Simulation summary

r2SCAN+rVV10 run on CdIn2F4 in #139 finished: hole effective mass in the ab plane = 1.2 m_e, mh* along c = 0.29 m_e